Relaxed structures from a DFT study of interstitial N at the coincidence interface of C54 TiSi2(001) with N-terminated wurtzite AlN(000-1)

They can include metastable forms and reference structures, such as a clean host or a free molecule. Learned potentials proposed many of the starting structures, and made any amorphous part.

A slab (Al36N37Si54Ti27, net moment 5 μB), relaxed in r2SCAN with the first 30 atoms held:
154
Lattice="9.5153 0 0 4.7153 8.2648 0 0 0 36.82" pbc="T T F"
N 11.582 5.033 13.535
N 3.676 2.253 13.556
N 5.257 5.02 13.551
N 8.428 5.037 13.63
N 9.986 7.765 13.648
N 6.824 7.767 13.685
N 6.841 2.275 13.767
N 10.032 2.282 13.76
N 13.161 7.754 13.779
Al 3.707 0.455 14.214
Al 2.186 3.245 14.186
Al 5.184 3.232 14.203
Al 3.673 5.826 14.19
Al 6.824 5.908 14.205
Al 10.04 5.924 14.163
Al 0.548 0.425 14.349
Al 6.831 0.414 14.312
Al 8.44 3.239 14.296
Si 3.765 4.089 16.39
Si 3.748 1.201 16.672
Si 6.241 5.48 16.676
Si 10.752 5.456 16.682
Si 6.358 0.007 16.789
Ti 6.246 2.646 16.754
Ti 10.914 2.659 16.809
Si 8.569 3.918 16.786
Ti 8.534 6.824 16.816
Ti 13.298 6.858 16.801
Si 6.066 8.249 16.817
Si 8.641 1.272 16.925
N 3.696 0.432 6.529
N 8.441 3.187 6.5
N 3.669 5.942 6.546
N 0.527 0.437 6.556
N 6.869 0.432 6.555
N 2.096 3.186 6.564
N 5.265 3.187 6.576
N 6.841 5.941 6.559
N 10.013 5.938 6.578
Al 3.643 2.224 6.866
Al 6.912 2.297 6.88
Al 10.007 2.321 6.86
Al 8.394 4.972 6.863
Al 11.655 5.006 6.869
Al 5.235 5.071 6.87
Al 13.173 7.72 6.882
Al 6.878 7.772 6.861
Al 9.947 7.809 6.881
N 6.842 2.248 8.828
N 10.022 2.239 8.833
N 3.697 2.281 8.841
N 5.267 4.997 8.842
N 8.436 5.027 8.835
N 11.573 5.024 8.845
N 6.791 7.783 8.83
N 10.029 7.77 8.83
N 13.169 7.815 8.829
Al 3.69 0.428 9.23
Al 3.666 5.951 9.218
Al 0.517 0.437 9.348
Al 6.874 0.435 9.345
Al 2.085 3.178 9.254
Al 5.274 3.177 9.316
Al 8.442 3.177 9.264
Al 6.841 5.947 9.269
Al 10.006 5.943 9.311
N 3.693 0.417 11.196
N 2.082 3.177 11.206
N 5.285 3.175 11.234
N 3.671 5.964 11.188
N 6.847 5.952 11.211
N 10.001 5.952 11.223
N 0.515 0.435 11.294
N 6.877 0.437 11.29
N 8.438 3.177 11.253
Al 5.259 5.029 11.65
Al 11.599 5.026 11.629
Al 3.679 2.254 11.653
Al 8.423 5.027 11.694
Al 6.833 7.773 11.733
Al 9.986 7.777 11.714
Al 6.856 2.273 11.764
Al 10.032 2.274 11.756
Al 13.173 7.762 11.775
Si 4.942 3.348 18.818
Ti 12.134 4.734 18.781
Ti 5.009 0.6 18.87
Si 2.696 1.997 18.873
Si 7.398 1.992 18.927
Si 9.738 3.336 18.93
Ti 7.375 4.738 18.895
Si 5.033 6.126 18.875
Si 9.793 6.129 18.888
Si 7.311 7.479 18.911
Si 12.083 7.474 18.918
Ti 9.78 0.598 19.03
Ti 2.628 0.616 21.035
Si 5.049 2.015 20.997
Si 2.583 3.357 20.99
Ti 5.006 4.718 21.015
Ti 9.744 4.749 21.039
Si 12.17 6.095 21
Si 9.701 7.481 21.021
Ti 7.407 0.59 21.051
Si 9.79 2.019 21.09
Si 7.347 3.341 21.053
Si 7.401 6.131 21.051
Si 4.957 7.432 21.084
Si 6.162 1.289 23.142
Ti 3.818 2.673 23.129
Si 10.985 4.047 23.142
Si 3.778 5.404 23.145
Ti 10.933 6.793 23.131
Si 8.573 8.197 23.149
Si 1.414 1.276 23.184
Ti 8.568 2.68 23.206
Si 6.226 4.075 23.192
Si 8.521 5.397 23.186
Ti 6.185 6.793 23.202
Si 13.341 8.191 23.176
Si 10.938 5.407 25.238
Si 10.934 8.187 25.231
Si 3.765 1.27 25.26
Si 8.588 1.265 25.322
Ti 6.194 2.646 25.316
Ti 10.966 2.689 25.322
Si 3.871 4.077 25.268
Ti 8.52 6.819 25.296
Ti 13.36 6.788 25.291
Si 6.197 8.213 25.334
Si 8.575 4.07 25.383
Si 6.149 5.383 25.395
Si 9.773 6.126 27.337
Si 12.091 7.41 27.308
Ti 5.031 0.688 27.37
Si 4.973 3.446 27.429
Ti 12.109 4.688 27.428
Ti 9.73 0.582 27.509
Si 2.706 1.946 27.459
Si 7.444 1.888 27.47
Si 9.763 3.299 27.51
Si 7.311 7.605 27.536
Si 5.022 6.109 27.593
Ti 7.4 4.723 27.669
Si 8.972 7.298 29.29
Ti 6.743 0.195 29.424
Si 6.256 2.765 29.413
Si 12.789 6.145 29.403
Si 1.922 2.927 29.528
Ti 9.963 5.003 29.558
Ti 8.832 2.312 29.669
N 11.969 4.63 29.681
Si 13.943 8.062 30.023
Si 7.59 4.471 30.307

A slab (Al36N37Si54Ti27, net moment 5 μB), relaxed in r2SCAN with the first 30 atoms held:
154
Lattice="9.5153 0 0 4.7153 8.2648 0 0 0 36.82" pbc="T T F"
N 11.582 5.033 13.535
N 3.676 2.253 13.556
N 5.257 5.02 13.551
N 8.428 5.037 13.63
N 9.986 7.765 13.648
N 6.824 7.767 13.685
N 6.841 2.275 13.767
N 10.032 2.282 13.76
N 13.161 7.754 13.779
Al 3.707 0.455 14.214
Al 2.186 3.245 14.186
Al 5.184 3.232 14.203
Al 3.673 5.826 14.19
Al 6.824 5.908 14.205
Al 10.04 5.924 14.163
Al 0.548 0.425 14.349
Al 6.831 0.414 14.312
Al 8.44 3.239 14.296
Si 3.765 4.089 16.39
Si 3.748 1.201 16.672
Si 6.241 5.48 16.676
Si 10.752 5.456 16.682
Si 6.358 0.007 16.789
Ti 6.246 2.646 16.754
Ti 10.914 2.659 16.809
Si 8.569 3.918 16.786
Ti 8.534 6.824 16.816
Ti 13.298 6.858 16.801
Si 6.066 8.249 16.817
Si 8.641 1.272 16.925
N 3.696 0.433 6.528
N 8.441 3.187 6.498
N 3.669 5.942 6.545
N 0.526 0.437 6.555
N 6.869 0.432 6.554
N 2.096 3.186 6.564
N 5.265 3.186 6.575
N 6.841 5.942 6.559
N 10.014 5.939 6.577
Al 3.641 2.226 6.864
Al 6.913 2.297 6.879
Al 10.009 2.323 6.857
Al 8.399 4.97 6.864
Al 11.655 5.003 6.867
Al 5.231 5.068 6.871
Al 13.172 7.72 6.881
Al 6.877 7.777 6.863
Al 9.947 7.81 6.881
N 6.842 2.248 8.828
N 10.02 2.239 8.833
N 3.699 2.28 8.841
N 5.269 4.998 8.84
N 8.434 5.029 8.834
N 11.573 5.026 8.845
N 6.79 7.781 8.829
N 10.029 7.77 8.83
N 13.168 7.815 8.828
Al 3.69 0.428 9.23
Al 2.085 3.178 9.248
Al 3.665 5.951 9.218
Al 0.516 0.438 9.348
Al 6.874 0.435 9.344
Al 5.275 3.176 9.316
Al 8.442 3.177 9.264
Al 6.841 5.947 9.277
Al 10.007 5.944 9.311
N 3.692 0.416 11.195
N 2.082 3.177 11.204
N 5.286 3.175 11.234
N 3.672 5.963 11.187
N 6.847 5.952 11.213
N 10 5.953 11.223
N 0.515 0.434 11.293
N 6.877 0.437 11.289
N 8.438 3.177 11.252
Al 11.599 5.025 11.628
Al 3.678 2.255 11.652
Al 5.258 5.029 11.651
Al 8.423 5.027 11.695
Al 6.833 7.773 11.735
Al 9.986 7.777 11.714
Al 6.856 2.273 11.765
Al 10.033 2.275 11.755
Al 13.173 7.762 11.775
Si 4.941 3.349 18.821
Ti 12.135 4.734 18.779
Ti 5.009 0.601 18.874
Si 2.698 1.999 18.873
Si 7.398 1.991 18.929
Si 9.737 3.336 18.927
Ti 7.375 4.737 18.891
Si 5.035 6.121 18.875
Si 9.795 6.128 18.887
Si 7.311 7.479 18.907
Si 12.085 7.476 18.922
Ti 9.78 0.596 19.028
Ti 2.629 0.612 21.031
Si 5.049 2.016 21.004
Si 2.582 3.358 20.99
Ti 5.006 4.72 21.027
Ti 9.747 4.746 21.038
Si 7.404 6.129 21.043
Si 12.168 6.094 21.005
Si 9.71 7.479 21.023
Ti 7.406 0.592 21.057
Si 9.79 2.02 21.082
Si 7.341 3.345 21.052
Si 4.959 7.433 21.079
Ti 3.814 2.675 23.134
Si 10.983 4.053 23.144
Ti 10.937 6.796 23.148
Si 8.576 8.181 23.135
Si 1.418 1.276 23.17
Si 6.162 1.287 23.16
Ti 8.567 2.677 23.189
Si 6.222 4.081 23.206
Si 3.778 5.422 23.154
Si 8.524 5.407 23.167
Ti 6.187 6.794 23.19
Si 13.346 8.174 23.177
Si 3.823 1.248 25.234
Si 8.595 1.249 25.29
Ti 6.21 2.651 25.334
Ti 10.968 2.675 25.304
Si 3.834 4.09 25.256
Si 8.552 4.085 25.333
Si 10.907 5.394 25.269
Ti 8.533 6.805 25.293
Ti 13.32 6.8 25.338
Si 6.197 8.205 25.305
Si 10.964 8.195 25.262
Si 6.134 5.414 25.395
Si 2.804 1.946 27.357
Si 7.562 1.937 27.387
Si 9.724 3.423 27.447
Si 4.948 3.523 27.364
Ti 12.13 4.679 27.444
Si 9.759 6.13 27.369
Si 12.042 7.434 27.448
Ti 5.033 0.663 27.462
Ti 9.868 0.706 27.467
Si 7.299 7.528 27.473
Ti 7.364 4.672 27.628
Si 4.93 6.218 27.647
Si 1.698 2.744 29.246
N 5.303 1.429 29.292
Si 6.329 2.886 29.38
Si 8.252 6.607 29.4
Ti 10.159 4.981 29.538
Si 12.487 6.188 29.542
Ti 6.859 0.398 29.609
Ti 8.793 2.333 29.635
Si 14.048 7.95 29.723
Si 7.682 4.554 30.405

A slab (Al36N37Si54Ti27, net moment 3.2 μB), relaxed in r2SCAN with the first 30 atoms held:
154
Lattice="9.5153 0 0 4.7153 8.2648 0 0 0 36.82" pbc="T T F"
N 11.582 5.033 13.535
N 3.676 2.253 13.556
N 5.257 5.02 13.551
N 8.428 5.037 13.63
N 9.986 7.765 13.648
N 6.824 7.767 13.685
N 6.841 2.275 13.767
N 10.032 2.282 13.76
N 13.161 7.754 13.779
Al 3.707 0.455 14.214
Al 2.186 3.245 14.186
Al 5.184 3.232 14.203
Al 3.673 5.826 14.19
Al 6.824 5.908 14.205
Al 10.04 5.924 14.163
Al 0.548 0.425 14.349
Al 6.831 0.414 14.312
Al 8.44 3.239 14.296
Si 3.765 4.089 16.39
Si 3.748 1.201 16.672
Si 6.241 5.48 16.676
Si 10.752 5.456 16.682
Si 6.358 0.007 16.789
Ti 6.246 2.646 16.754
Ti 10.914 2.659 16.809
Si 8.569 3.918 16.786
Ti 8.534 6.824 16.816
Ti 13.298 6.858 16.801
Si 6.066 8.249 16.817
Si 8.641 1.272 16.925
N 6.833 5.931 4.106
N 6.825 5.925 5.2
N 0.495 0.439 6.444
N 3.719 0.433 6.485
N 5.281 3.164 6.493
N 8.43 3.159 6.454
N 3.655 5.965 6.495
N 10.023 5.963 6.502
N 6.867 0.432 6.575
N 2.097 3.187 6.585
Al 3.756 2.224 6.842
Al 9.951 2.222 6.829
Al 11.6 5.104 6.845
Al 6.861 2.318 6.856
Al 9.953 7.754 6.862
Al 13.22 7.757 6.854
Al 6.814 8.173 6.947
Al 4.925 4.829 6.956
Al 8.76 4.816 6.951
N 6.865 2.239 8.839
N 3.665 2.272 8.836
N 10.032 2.267 8.825
N 5.281 5.036 8.796
N 8.396 5.023 8.792
N 11.598 5.001 8.839
N 6.813 7.753 8.787
N 10.024 7.797 8.843
N 13.153 7.8 8.836
Al 10.016 5.962 9.245
Al 0.498 0.437 9.298
Al 3.71 0.427 9.26
Al 6.875 0.435 9.341
Al 2.084 3.177 9.308
Al 5.284 3.16 9.252
Al 8.432 3.158 9.289
Al 6.841 5.948 9.314
Al 3.657 5.971 9.251
N 3.685 0.415 11.206
N 2.081 3.177 11.232
N 5.282 3.181 11.201
N 9.996 5.946 11.189
N 3.674 5.958 11.198
N 6.846 5.952 11.217
N 0.52 0.433 11.268
N 6.877 0.436 11.298
N 8.44 3.182 11.259
Al 11.592 5.029 11.629
Al 3.683 2.258 11.654
Al 6.85 2.274 11.75
Al 5.255 5.021 11.662
Al 8.431 5.027 11.704
Al 6.827 7.779 11.746
Al 9.988 7.771 11.702
Al 10.031 2.268 11.76
Al 13.175 7.766 11.766
Si 4.942 3.348 18.821
Ti 12.134 4.734 18.781
Ti 5.008 0.601 18.871
Si 2.698 1.998 18.873
Si 7.398 1.991 18.929
Si 9.737 3.335 18.929
Ti 7.374 4.735 18.891
Si 5.034 6.124 18.876
Si 9.792 6.127 18.887
Si 7.311 7.477 18.909
Si 12.084 7.475 18.92
Ti 9.779 0.596 19.029
Ti 2.627 0.613 21.031
Si 5.05 2.013 21.002
Si 2.586 3.356 20.991
Ti 5.007 4.719 21.023
Ti 9.748 4.746 21.039
Si 7.401 6.129 21.042
Si 12.173 6.092 21.004
Si 9.71 7.482 21.018
Ti 7.408 0.591 21.055
Si 9.79 2.019 21.087
Si 7.345 3.343 21.054
Si 4.954 7.434 21.084
Ti 3.824 2.681 23.134
Si 10.985 4.041 23.147
Ti 10.941 6.79 23.133
Si 8.576 8.181 23.129
Si 1.42 1.28 23.177
Si 6.165 1.289 23.153
Ti 8.566 2.678 23.199
Si 6.23 4.088 23.203
Si 3.778 5.41 23.159
Si 8.523 5.406 23.168
Ti 6.185 6.792 23.19
Si 13.347 8.192 23.186
Si 3.815 1.251 25.218
Si 10.936 5.384 25.248
Si 10.976 8.181 25.233
Si 8.563 1.276 25.332
Ti 6.191 2.661 25.327
Ti 10.963 2.672 25.326
Si 3.872 4.086 25.291
Si 8.546 4.096 25.346
Ti 8.548 6.811 25.286
Ti 13.337 6.797 25.324
Si 6.191 8.204 25.312
Si 6.135 5.411 25.403
Ti 5.03 0.592 27.339
Si 9.819 6.103 27.344
Si 2.809 1.891 27.384
Ti 12.12 4.651 27.446
Si 12.121 7.418 27.419
Ti 9.838 0.696 27.479
Si 7.378 1.94 27.475
Si 4.973 3.425 27.495
Si 9.676 3.392 27.456
Si 7.296 7.534 27.457
Si 4.929 6.194 27.646
Ti 7.403 4.753 27.65
Si 1.622 2.653 29.24
Si 8.576 6.847 29.352
Ti 6.528 0.24 29.481
Si 6.248 2.958 29.476
Ti 10.17 4.92 29.537
Ti 8.694 2.342 29.634
Si 12.442 6.122 29.566
Si 13.76 8.013 29.716
Si 7.708 4.696 30.326

A slab (Al36N37Si54Ti27, net moment 3.2 μB), relaxed in r2SCAN with the first 30 atoms held:
154
Lattice="9.5153 0 0 4.7153 8.2648 0 0 0 36.82" pbc="T T F"
N 11.582 5.033 13.535
N 3.676 2.253 13.556
N 5.257 5.02 13.551
N 8.428 5.037 13.63
N 9.986 7.765 13.648
N 6.824 7.767 13.685
N 6.841 2.275 13.767
N 10.032 2.282 13.76
N 13.161 7.754 13.779
Al 3.707 0.455 14.214
Al 2.186 3.245 14.186
Al 5.184 3.232 14.203
Al 3.673 5.826 14.19
Al 6.824 5.908 14.205
Al 10.04 5.924 14.163
Al 0.548 0.425 14.349
Al 6.831 0.414 14.312
Al 8.44 3.239 14.296
Si 3.765 4.089 16.39
Si 3.748 1.201 16.672
Si 6.241 5.48 16.676
Si 10.752 5.456 16.682
Si 6.358 0.007 16.789
Ti 6.246 2.646 16.754
Ti 10.914 2.659 16.809
Si 8.569 3.918 16.786
Ti 8.534 6.824 16.816
Ti 13.298 6.858 16.801
Si 6.066 8.249 16.817
Si 8.641 1.272 16.925
N 2.097 3.214 4.107
N 2.102 3.22 5.201
N 0.536 0.413 6.449
N 3.688 0.405 6.478
N 5.284 3.208 6.493
N 8.429 3.207 6.46
N 3.695 5.946 6.49
N 9.983 5.948 6.496
N 6.872 0.434 6.568
N 6.84 5.943 6.588
Al 6.861 2.349 6.834
Al 9.933 7.741 6.837
Al 13.247 7.741 6.831
Al 9.685 2.066 6.947
Al 5.209 4.995 6.865
Al 8.472 4.988 6.859
Al 6.821 7.836 6.853
Al 4.019 2.069 6.953
Al 11.597 5.407 6.954
N 6.864 2.243 8.828
N 3.655 2.277 8.793
N 10.04 2.272 8.791
N 5.274 5.032 8.847
N 8.402 5.02 8.842
N 11.598 4.989 8.795
N 6.814 7.76 8.833
N 10.021 7.795 8.831
N 13.157 7.798 8.825
Al 9.984 5.949 9.245
Al 0.526 0.415 9.296
Al 3.683 0.405 9.261
Al 6.875 0.435 9.335
Al 2.084 3.177 9.31
Al 5.289 3.196 9.251
Al 8.426 3.193 9.287
Al 6.841 5.949 9.316
Al 3.689 5.958 9.251
N 3.691 0.424 11.206
N 2.082 3.178 11.214
N 5.278 3.173 11.2
N 10.007 5.947 11.188
N 3.665 5.959 11.198
N 6.847 5.953 11.238
N 0.517 0.441 11.268
N 6.878 0.436 11.292
N 8.445 3.175 11.259
Al 11.593 5.033 11.643
Al 3.688 2.256 11.666
Al 6.851 2.271 11.747
Al 5.257 5.022 11.65
Al 8.431 5.029 11.692
Al 6.828 7.778 11.736
Al 9.992 7.773 11.701
Al 10.028 2.267 11.771
Al 13.174 7.768 11.764
Si 4.942 3.348 18.821
Ti 12.135 4.734 18.781
Ti 5.009 0.601 18.871
Si 2.698 1.999 18.873
Si 7.398 1.991 18.929
Si 9.738 3.335 18.929
Ti 7.375 4.736 18.892
Si 5.035 6.124 18.876
Si 9.793 6.128 18.887
Si 7.311 7.478 18.909
Si 12.084 7.475 18.92
Ti 9.78 0.596 19.029
Ti 2.627 0.613 21.031
Si 5.05 2.014 21.002
Si 2.586 3.357 20.991
Ti 5.007 4.719 21.023
Ti 9.748 4.747 21.039
Si 7.402 6.13 21.042
Si 12.174 6.092 21.004
Si 9.711 7.482 21.018
Ti 7.408 0.592 21.055
Si 9.79 2.019 21.087
Si 7.345 3.343 21.054
Si 4.955 7.434 21.084
Ti 3.825 2.682 23.134
Si 10.986 4.041 23.146
Ti 10.941 6.79 23.134
Si 8.576 8.181 23.129
Si 1.42 1.28 23.177
Si 6.165 1.289 23.153
Ti 8.566 2.678 23.199
Si 6.231 4.088 23.202
Si 3.778 5.411 23.159
Si 8.523 5.406 23.168
Ti 6.185 6.793 23.19
Si 13.348 8.192 23.186
Si 3.816 1.251 25.218
Si 10.936 5.384 25.248
Si 10.976 8.182 25.234
Si 8.564 1.277 25.332
Ti 6.191 2.662 25.326
Ti 10.963 2.672 25.325
Si 3.872 4.087 25.291
Si 8.546 4.097 25.346
Ti 8.548 6.812 25.286
Ti 13.338 6.798 25.323
Si 6.191 8.205 25.312
Si 6.135 5.412 25.403
Ti 5.03 0.592 27.34
Si 9.819 6.103 27.344
Si 2.809 1.892 27.384
Ti 12.12 4.652 27.446
Si 12.121 7.418 27.419
Ti 9.837 0.696 27.479
Si 7.379 1.94 27.474
Si 4.973 3.426 27.494
Si 9.676 3.392 27.456
Si 7.295 7.534 27.457
Ti 7.403 4.753 27.649
Si 4.929 6.195 27.646
Si 1.622 2.654 29.24
Si 8.576 6.846 29.351
Ti 6.533 0.243 29.481
Si 6.249 2.959 29.475
Ti 10.17 4.92 29.537
Ti 8.694 2.343 29.634
Si 12.442 6.123 29.565
Si 13.763 8.012 29.717
Si 7.708 4.697 30.326

A slab (Al36N37Si54Ti27, net moment 5 μB), relaxed in r2SCAN with the first 30 atoms held:
154
Lattice="9.5153 0 0 4.7153 8.2648 0 0 0 36.82" pbc="T T F"
N 11.582 5.033 13.535
N 3.676 2.253 13.556
N 5.257 5.02 13.551
N 8.428 5.037 13.63
N 9.986 7.765 13.648
N 6.824 7.767 13.685
N 6.841 2.275 13.767
N 10.032 2.282 13.76
N 13.161 7.754 13.779
Al 3.707 0.455 14.214
Al 2.186 3.245 14.186
Al 5.184 3.232 14.203
Al 3.673 5.826 14.19
Al 6.824 5.908 14.205
Al 10.04 5.924 14.163
Al 0.548 0.425 14.349
Al 6.831 0.414 14.312
Al 8.44 3.239 14.296
Si 3.765 4.089 16.39
Si 3.748 1.201 16.672
Si 6.241 5.48 16.676
Si 10.752 5.456 16.682
Si 6.358 0.007 16.789
Ti 6.246 2.646 16.754
Ti 10.914 2.659 16.809
Si 8.569 3.918 16.786
Ti 8.534 6.824 16.816
Ti 13.298 6.858 16.801
Si 6.066 8.249 16.817
Si 8.641 1.272 16.925
N 3.696 0.432 6.529
N 8.441 3.187 6.5
N 3.669 5.942 6.546
N 0.526 0.437 6.556
N 6.869 0.432 6.555
N 2.096 3.186 6.564
N 5.265 3.187 6.576
N 6.841 5.941 6.559
N 10.013 5.939 6.577
Al 3.643 2.225 6.866
Al 6.912 2.297 6.88
Al 10.008 2.321 6.859
Al 8.395 4.972 6.864
Al 11.655 5.005 6.869
Al 5.234 5.071 6.87
Al 13.173 7.72 6.882
Al 6.878 7.773 6.862
Al 9.947 7.809 6.881
N 6.842 2.248 8.828
N 10.021 2.239 8.833
N 3.698 2.281 8.841
N 5.267 4.997 8.842
N 8.436 5.028 8.835
N 11.573 5.024 8.845
N 6.791 7.783 8.83
N 10.029 7.77 8.83
N 13.168 7.815 8.829
Al 3.69 0.428 9.231
Al 3.665 5.951 9.218
Al 0.517 0.438 9.348
Al 6.874 0.435 9.345
Al 2.085 3.178 9.252
Al 5.274 3.177 9.316
Al 8.442 3.177 9.264
Al 6.841 5.947 9.271
Al 10.006 5.944 9.311
N 3.693 0.417 11.196
N 2.082 3.177 11.205
N 5.285 3.175 11.234
N 3.671 5.964 11.188
N 6.847 5.952 11.211
N 10.001 5.952 11.223
N 0.515 0.435 11.294
N 6.877 0.437 11.29
N 8.438 3.177 11.253
Al 11.599 5.026 11.629
Al 3.679 2.254 11.653
Al 5.259 5.029 11.65
Al 8.423 5.027 11.694
Al 6.833 7.773 11.733
Al 9.986 7.777 11.714
Al 6.856 2.273 11.765
Al 10.032 2.275 11.756
Al 13.173 7.762 11.775
Si 4.942 3.348 18.815
Ti 12.136 4.734 18.782
Ti 5.01 0.599 18.872
Si 2.695 1.996 18.877
Si 7.399 1.994 18.924
Si 9.737 3.337 18.932
Ti 7.374 4.739 18.894
Si 5.036 6.126 18.872
Si 9.794 6.127 18.89
Si 7.31 7.48 18.913
Si 12.084 7.473 18.917
Ti 9.779 0.598 19.028
Ti 2.632 0.614 21.043
Ti 7.406 0.592 21.044
Si 5.05 2.016 20.998
Si 2.581 3.358 20.994
Ti 5.007 4.718 21.01
Ti 9.742 4.749 21.047
Si 12.168 6.095 20.998
Si 9.701 7.478 21.027
Si 9.793 2.017 21.09
Si 7.342 3.346 21.052
Si 7.401 6.131 21.056
Si 4.963 7.429 21.078
Si 6.164 1.287 23.141
Ti 3.818 2.663 23.132
Si 3.78 5.395 23.13
Ti 10.94 6.797 23.137
Si 1.415 1.268 23.195
Ti 8.572 2.685 23.195
Si 6.22 4.076 23.184
Si 10.982 4.052 23.153
Si 8.52 5.416 23.194
Ti 6.174 6.792 23.212
Si 8.585 8.184 23.161
Si 13.341 8.192 23.154
Ti 13.35 6.771 25.242
Si 10.96 8.203 25.247
Si 3.782 1.255 25.263
Si 8.611 1.26 25.285
Ti 6.192 2.657 25.307
Ti 10.977 2.684 25.321
Si 3.843 4.066 25.258
Si 10.906 5.412 25.259
Ti 8.538 6.82 25.338
Si 8.559 4.081 25.356
Si 6.173 5.41 25.413
Si 6.208 8.191 25.368
Si 12.088 7.341 27.248
Ti 5.049 0.677 27.416
Si 7.461 1.876 27.376
Si 4.92 3.413 27.446
Ti 12.067 4.68 27.417
Si 9.793 6.161 27.445
Ti 9.763 0.665 27.52
Si 2.773 1.992 27.454
Si 9.719 3.368 27.457
Si 4.878 5.929 27.511
Ti 7.397 4.634 27.615
Si 7.372 7.646 27.566
Si 6.261 2.616 29.34
Si 1.774 3.012 29.348
Ti 7.188 0.184 29.362
Si 5.383 7.254 29.372
Si 9.552 7.454 29.529
Ti 8.847 2.31 29.572
Ti 9.761 4.939 29.607
N 9.124 0.308 29.71
Si 7.474 6.359 29.69
Si 7.441 4.214 30.576

A slab (Al36N36Si54Ti27, net moment 5.6 μB), relaxed in r2SCAN with the first 30 atoms held:
153
Lattice="9.5153 0 0 4.7153 8.2648 0 0 0 36.82" pbc="T T F"
N 11.582 5.033 13.535
N 3.676 2.253 13.556
N 5.257 5.02 13.551
N 8.428 5.037 13.63
N 9.986 7.765 13.648
N 6.824 7.767 13.685
N 6.841 2.275 13.767
N 10.032 2.282 13.76
N 13.161 7.754 13.779
Al 3.707 0.455 14.214
Al 2.186 3.245 14.186
Al 5.184 3.232 14.203
Al 3.673 5.826 14.19
Al 6.824 5.908 14.205
Al 10.04 5.924 14.163
Al 0.548 0.425 14.349
Al 6.831 0.414 14.312
Al 8.44 3.239 14.296
Si 3.765 4.089 16.39
Si 3.748 1.201 16.672
Si 6.241 5.48 16.676
Si 10.752 5.456 16.682
Si 6.358 0.007 16.789
Ti 6.246 2.646 16.754
Ti 10.914 2.659 16.809
Si 8.569 3.918 16.786
Ti 8.534 6.824 16.816
Ti 13.298 6.858 16.801
Si 6.066 8.249 16.817
Si 8.641 1.272 16.925
N 3.696 0.433 6.528
N 8.441 3.187 6.499
N 3.668 5.942 6.545
N 0.525 0.437 6.555
N 6.869 0.432 6.554
N 2.096 3.186 6.564
N 5.265 3.186 6.576
N 6.841 5.941 6.56
N 10.014 5.939 6.577
Al 3.64 2.226 6.864
Al 6.913 2.297 6.879
Al 10.009 2.323 6.857
Al 8.4 4.969 6.866
Al 11.655 5.003 6.867
Al 5.229 5.067 6.873
Al 13.172 7.72 6.881
Al 6.877 7.779 6.864
Al 9.948 7.81 6.881
N 6.842 2.248 8.828
N 10.02 2.238 8.833
N 3.699 2.28 8.841
N 5.269 4.998 8.841
N 8.434 5.029 8.834
N 11.573 5.026 8.845
N 6.791 7.781 8.829
N 10.029 7.77 8.83
N 13.168 7.815 8.828
Al 3.691 0.428 9.23
Al 2.085 3.178 9.246
Al 3.665 5.951 9.218
Al 0.516 0.438 9.348
Al 6.874 0.435 9.344
Al 5.275 3.176 9.316
Al 8.442 3.176 9.263
Al 6.841 5.947 9.279
Al 10.007 5.944 9.311
N 3.692 0.416 11.195
N 2.083 3.177 11.203
N 5.286 3.175 11.234
N 3.672 5.963 11.187
N 6.847 5.952 11.214
N 10 5.952 11.223
N 0.515 0.434 11.293
N 6.877 0.437 11.289
N 8.438 3.177 11.252
Al 11.599 5.025 11.627
Al 3.678 2.255 11.652
Al 5.258 5.029 11.652
Al 8.424 5.026 11.695
Al 6.833 7.774 11.735
Al 9.986 7.777 11.714
Al 6.856 2.273 11.765
Al 10.033 2.275 11.755
Al 13.173 7.762 11.775
Si 4.942 3.346 18.819
Ti 12.134 4.733 18.785
Ti 5.009 0.599 18.871
Si 2.697 1.998 18.876
Si 7.399 1.992 18.926
Si 9.737 3.335 18.93
Ti 7.373 4.737 18.892
Si 5.033 6.126 18.872
Si 9.792 6.126 18.89
Si 7.31 7.481 18.91
Si 12.085 7.475 18.918
Ti 9.78 0.599 19.027
Ti 2.629 0.613 21.039
Si 5.051 2.014 21.004
Si 2.582 3.355 20.998
Ti 5.006 4.72 21.013
Ti 9.747 4.746 21.044
Si 7.401 6.13 21.046
Si 12.166 6.095 21.001
Si 9.702 7.481 21.026
Ti 7.404 0.593 21.05
Si 9.794 2.014 21.09
Si 7.343 3.344 21.05
Si 4.956 7.433 21.076
Ti 3.818 2.668 23.141
Si 3.777 5.404 23.139
Ti 10.934 6.791 23.141
Si 1.421 1.267 23.192
Si 6.163 1.281 23.153
Ti 8.571 2.679 23.192
Si 10.981 4.049 23.162
Si 6.218 4.07 23.186
Si 8.516 5.41 23.176
Ti 6.177 6.791 23.194
Si 8.58 8.188 23.152
Si 13.341 8.188 23.164
Si 3.802 1.256 25.259
Si 8.605 1.259 25.299
Ti 6.192 2.659 25.316
Ti 10.964 2.674 25.322
Si 3.833 4.079 25.277
Si 8.567 4.079 25.334
Si 10.91 5.405 25.282
Ti 8.555 6.812 25.308
Ti 13.344 6.776 25.269
Si 6.203 8.179 25.341
Si 10.981 8.187 25.257
Si 6.168 5.414 25.378
Si 12.166 7.396 27.328
Ti 5.073 0.684 27.401
Si 7.47 1.865 27.414
Si 2.766 1.986 27.44
Si 4.901 3.428 27.445
Si 9.776 6.172 27.438
Ti 9.82 0.682 27.498
Si 9.689 3.388 27.455
Ti 12.081 4.694 27.479
Si 4.946 6.006 27.519
Si 7.476 7.706 27.48
Ti 7.369 4.642 27.568
Si 6.163 2.665 29.349
Si 1.633 2.842 29.345
Ti 6.95 0.188 29.445
Si 6.713 6.523 29.436
Si 4.432 7.319 29.524
Si 9.235 7.437 29.454
Ti 8.671 2.386 29.584
Ti 9.765 4.923 29.581
Si 7.344 4.454 30.375
